DFT results

Task: estimate the transition-state theory on r2SCAN+rVV10 result for MoOCl4 adsorbed on a full inhibitor layer of bis(dimethylamino)dimethylsilane (bound by SiMe2(NMe2)2 + H* → SiC4H12N* + C2H7N; 2.1 per nm²) on non-crystalline SiO2 with 4.1 surface OH groups per square nanometer (1.45 nm² cell, gas at 10 Pa) (remark: not checked against measurements; one patch of a glass that a learned potential made; the adsorbed precursor is ionized, so this holds only at about one per cell; the slab has a lower form; with estimated vibrations).
Answer: log10 of the equilibrium fractional coverage by the intact molecule, ignoring reactions (400 °C) -7.1

Task: estimate the CCSD(T)//PBE0-D3(BJ) result for the gas-phase reaction AlCl → Al + Cl (remark: not checked against measurements).
Answer: reaction enthalpy at 298 K 496.8 kJ/mol

Task: estimate the CCSD(T)//ωB97X-D3(BJ) result for the gas-phase dissociative ionization e⁻ + TiCpMe → TiCp⁺ + CH3 + 2 e⁻ (remark: not checked against measurements).
Answer: thermochemical threshold energy at 0 K 8.63 eV

Q: What does rev-vdW-DF2 give for an O2 surface species on tetragonal MoSi2(110) with Mo and Si in the outermost layer (remark: some starts fell apart, so it may be short-lived)?
A: The zero-point energy change on adsorption is 0.05 eV, the net Bader charge on the adsorbate is -1.25 e, the work function change on adsorption (one adsorbate per 1.25 nm²) is 0.37 eV and the highest harmonic wavenumber of the adsorbate is 716 cm-1.